melilite-type MnBa2Ge2O7
functional: r2SCAN+U
square root of the per-axis mean-square displacement (MSD) of Ba at 298 K: 0.096 Å
square root of the per-axis mean-square displacement (MSD) of Mn at 298 K: 0.093 Å
square root of the per-axis mean-square displacement (MSD) of Ge at 298 K: 0.080 Å
square root of the per-axis mean-square displacement (MSD) of O at 298 K: 0.109 Å

Eu3GaO6 in Cmc21
functional: r2SCAN
square root of the per-axis mean-square displacement (MSD) of Eu at 298 K: 0.068 Å
square root of the per-axis mean-square displacement (MSD) of Ga at 298 K: 0.071 Å
square root of the per-axis mean-square displacement (MSD) of O at 298 K: 0.083 Å

Zr3FeF15 in R-3c
functional: r2SCAN+U
square root of the per-axis mean-square displacement (MSD) of Fe at 298 K: 0.068 Å
square root of the per-axis mean-square displacement (MSD) of Zr at 298 K: 0.060 Å
square root of the per-axis mean-square displacement (MSD) of F at 298 K: 0.103 Å

Bi2Au3K2Fr in R-3m
functional: r2SCAN+rVV10
square root of the per-axis mean-square displacement (MSD) of Fr at 298 K: 0.164 Å
square root of the per-axis mean-square displacement (MSD) of K at 298 K: 0.167 Å
square root of the per-axis mean-square displacement (MSD) of Au at 298 K: 0.192 Å
square root of the per-axis mean-square displacement (MSD) of Bi at 298 K: 0.147 Å

CaMgSe2 in P4/mmm
functional: r2SCAN
square root of the per-axis mean-square displacement (MSD) of Ca at 298 K: 0.091 Å
square root of the per-axis mean-square displacement (MSD) of Mg at 298 K: 0.139 Å
square root of the per-axis mean-square displacement (MSD) of Se at 298 K: 0.104 Å

MgSn3Te4 in P4/mmm
functional: r2SCAN+rVV10
square root of the per-axis mean-square displacement (MSD) of Mg at 298 K: 0.174 Å
square root of the per-axis mean-square displacement (MSD) of Sn at 298 K: 0.122 Å
square root of the per-axis mean-square displacement (MSD) of Te at 298 K: 0.107 Å

NiAs-type scandium monotelluride
functional: r2SCAN+rVV10
square root of the per-axis mean-square displacement (MSD) of Sc at 298 K: 0.098 Å
square root of the per-axis mean-square displacement (MSD) of Te at 298 K: 0.086 Å

Na2NiV2O4F6·2H2O in P21/c
functional: r2SCAN+U
square root of the per-axis mean-square displacement (MSD) of Na at 298 K: 0.129 Å
square root of the per-axis mean-square displacement (MSD) of Ni at 298 K: 0.090 Å
square root of the per-axis mean-square displacement (MSD) of V at 298 K: 0.085 Å
square root of the per-axis mean-square displacement (MSD) of O at 298 K: 0.118 Å
square root of the per-axis mean-square displacement (MSD) of H at 298 K: 0.220 Å
square root of the per-axis mean-square displacement (MSD) of F at 298 K: 0.115 Å

ZnFeC2O6 in P-1
functional: r2SCAN+U
square root of the per-axis mean-square displacement (MSD) of Zn at 298 K: 0.084 Å
square root of the per-axis mean-square displacement (MSD) of Fe at 298 K: 0.078 Å
square root of the per-axis mean-square displacement (MSD) of C at 298 K: 0.076 Å
square root of the per-axis mean-square displacement (MSD) of O at 298 K: 0.088 Å

Sb4Se3 in R-3m
functional: r2SCAN+rVV10
square root of the per-axis mean-square displacement (MSD) of Sb at 298 K: 0.134 Å
square root of the per-axis mean-square displacement (MSD) of Se at 298 K: 0.114 Å

Ag4Bi2O5 in Pnna
functional: r2SCAN
square root of the per-axis mean-square displacement (MSD) of Ag at 298 K: 0.129 Å
square root of the per-axis mean-square displacement (MSD) of Bi at 298 K: 0.105 Å
square root of the per-axis mean-square displacement (MSD) of O at 298 K: 0.126 Å

double perovskite TaScCa2O6
functional: r2SCAN
square root of the per-axis mean-square displacement (MSD) of Ca at 298 K: 0.083 Å
square root of the per-axis mean-square displacement (MSD) of Sc at 298 K: 0.062 Å
square root of the per-axis mean-square displacement (MSD) of Ta at 298 K: 0.054 Å
square root of the per-axis mean-square displacement (MSD) of O at 298 K: 0.081 Å

SnIn2CaTe4 in P2/m
functional: r2SCAN+rVV10
square root of the per-axis mean-square displacement (MSD) of Ca at 298 K: 0.120 Å
square root of the per-axis mean-square displacement (MSD) of In at 298 K: 0.133 Å
square root of the per-axis mean-square displacement (MSD) of Sn at 298 K: 0.128 Å
square root of the per-axis mean-square displacement (MSD) of Te at 298 K: 0.118 Å

Al2Ca3Ge3O12 garnet
functional: r2SCAN
square root of the per-axis mean-square displacement (MSD) of Ca at 298 K: 0.071 Å
square root of the per-axis mean-square displacement (MSD) of Al at 298 K: 0.061 Å
square root of the per-axis mean-square displacement (MSD) of Ge at 298 K: 0.055 Å
square root of the per-axis mean-square displacement (MSD) of O at 298 K: 0.070 Å

AuSe2O5 in C2/c
functional: r2SCAN+rVV10
square root of the per-axis mean-square displacement (MSD) of Au at 298 K: 0.112 Å
square root of the per-axis mean-square displacement (MSD) of Se at 298 K: 0.107 Å
square root of the per-axis mean-square displacement (MSD) of O at 298 K: 0.128 Å

Fe2O(PO4) in C2/c
functional: r2SCAN+U
square root of the per-axis mean-square displacement (MSD) of Fe at 298 K: 0.074 Å
square root of the per-axis mean-square displacement (MSD) of P at 298 K: 0.063 Å
square root of the per-axis mean-square displacement (MSD) of O at 298 K: 0.091 Å

Nd3CuGeS7 in P63
functional: r2SCAN
square root of the per-axis mean-square displacement (MSD) of Nd at 298 K: 0.085 Å
square root of the per-axis mean-square displacement (MSD) of Cu at 298 K: 0.108 Å
square root of the per-axis mean-square displacement (MSD) of Ge at 298 K: 0.083 Å
square root of the per-axis mean-square displacement (MSD) of S at 298 K: 0.089 Å

BaZnBe2B2O6F2 in P-3
functional: r2SCAN
square root of the per-axis mean-square displacement (MSD) of Ba at 298 K: 0.084 Å
square root of the per-axis mean-square displacement (MSD) of Zn at 298 K: 0.076 Å
square root of the per-axis mean-square displacement (MSD) of Be at 298 K: 0.077 Å
square root of the per-axis mean-square displacement (MSD) of B at 298 K: 0.070 Å
square root of the per-axis mean-square displacement (MSD) of O at 298 K: 0.080 Å
square root of the per-axis mean-square displacement (MSD) of F at 298 K: 0.092 Å

anhydrous chrome alum in P-3
functional: r2SCAN+U
square root of the per-axis mean-square displacement (MSD) of K at 298 K: 0.150 Å
square root of the per-axis mean-square displacement (MSD) of Cr at 298 K: 0.078 Å
square root of the per-axis mean-square displacement (MSD) of S at 298 K: 0.081 Å
square root of the per-axis mean-square displacement (MSD) of O at 298 K: 0.110 Å

Ga8Ag3Er3 in Immm
functional: r2SCAN
square root of the per-axis mean-square displacement (MSD) of Er at 298 K: 0.087 Å
square root of the per-axis mean-square displacement (MSD) of Ag at 298 K: 0.103 Å
square root of the per-axis mean-square displacement (MSD) of Ga at 298 K: 0.093 Å

cobaltous fluoride in Fm-3m
functional: r2SCAN+U
square root of the per-axis mean-square displacement (MSD) of Co at 298 K: 0.076 Å
square root of the per-axis mean-square displacement (MSD) of F at 298 K: 0.099 Å

ordered Hg0.5Cd0.5S2C2N2 in I-4
functional: r2SCAN
square root of the per-axis mean-square displacement (MSD) of Hg at 298 K: 0.198 Å
square root of the per-axis mean-square displacement (MSD) of Cd at 298 K: 0.206 Å
square root of the per-axis mean-square displacement (MSD) of C at 298 K: 0.196 Å
square root of the per-axis mean-square displacement (MSD) of N at 298 K: 0.237 Å
square root of the per-axis mean-square displacement (MSD) of S at 298 K: 0.204 Å

Al18Ti2Mg3 in Fd-3m
functional: r2SCAN
square root of the per-axis mean-square displacement (MSD) of Mg at 298 K: 0.121 Å
square root of the per-axis mean-square displacement (MSD) of Ti at 298 K: 0.059 Å
square root of the per-axis mean-square displacement (MSD) of Al at 298 K: 0.090 Å

BaFeS2O8 in P-1
functional: r2SCAN+U
square root of the per-axis mean-square displacement (MSD) of Ba at 298 K: 0.100 Å
square root of the per-axis mean-square displacement (MSD) of Fe at 298 K: 0.092 Å
square root of the per-axis mean-square displacement (MSD) of S at 298 K: 0.088 Å
square root of the per-axis mean-square displacement (MSD) of O at 298 K: 0.118 Å

lead chloride hydroxide in Pnma
functional: r2SCAN
square root of the per-axis mean-square displacement (MSD) of Pb at 298 K: 0.153 Å
square root of the per-axis mean-square displacement (MSD) of O at 298 K: 0.136 Å
square root of the per-axis mean-square displacement (MSD) of H at 298 K: 0.241 Å
square root of the per-axis mean-square displacement (MSD) of Cl at 298 K: 0.155 Å

La2SeSF2 in P4mm
functional: r2SCAN
square root of the per-axis mean-square displacement (MSD) of La at 298 K: 0.079 Å
square root of the per-axis mean-square displacement (MSD) of Se at 298 K: 0.082 Å
square root of the per-axis mean-square displacement (MSD) of S at 298 K: 0.089 Å
square root of the per-axis mean-square displacement (MSD) of F at 298 K: 0.100 Å

GaMnLa3Se7 in P63
functional: r2SCAN+rVV10
square root of the per-axis mean-square displacement (MSD) of La at 298 K: 0.100 Å
square root of the per-axis mean-square displacement (MSD) of Mn at 298 K: 0.109 Å
square root of the per-axis mean-square displacement (MSD) of Ga at 298 K: 0.100 Å
square root of the per-axis mean-square displacement (MSD) of Se at 298 K: 0.098 Å

collinsite (Ca2Mg(PO4)2·2H2O)
functional: r2SCAN
square root of the per-axis mean-square displacement (MSD) of Ca at 298 K: 0.089 Å
square root of the per-axis mean-square displacement (MSD) of Mg at 298 K: 0.080 Å
square root of the per-axis mean-square displacement (MSD) of H at 298 K: 0.141 Å
square root of the per-axis mean-square displacement (MSD) of P at 298 K: 0.068 Å
square root of the per-axis mean-square displacement (MSD) of O at 298 K: 0.089 Å

Zr2NiRuBi2 in I-42d
functional: r2SCAN
square root of the per-axis mean-square displacement (MSD) of Zr at 298 K: 0.069 Å
square root of the per-axis mean-square displacement (MSD) of Ni at 298 K: 0.075 Å
square root of the per-axis mean-square displacement (MSD) of Ru at 298 K: 0.065 Å
square root of the per-axis mean-square displacement (MSD) of Bi at 298 K: 0.068 Å

Al2CaBa2P4 in C2/m
functional: r2SCAN+rVV10
square root of the per-axis mean-square displacement (MSD) of Ba at 298 K: 0.103 Å
square root of the per-axis mean-square displacement (MSD) of Ca at 298 K: 0.094 Å
square root of the per-axis mean-square displacement (MSD) of Al at 298 K: 0.089 Å
square root of the per-axis mean-square displacement (MSD) of P at 298 K: 0.089 Å

beta-mercury(II) sulfide
functional: r2SCAN+rVV10
square root of the per-axis mean-square displacement (MSD) of Hg at 298 K: 0.210 Å
square root of the per-axis mean-square displacement (MSD) of S at 298 K: 0.150 Å

CaAgAs in Pnma
functional: r2SCAN
square root of the per-axis mean-square displacement (MSD) of Ca at 298 K: 0.095 Å
square root of the per-axis mean-square displacement (MSD) of Ag at 298 K: 0.120 Å
square root of the per-axis mean-square displacement (MSD) of As at 298 K: 0.088 Å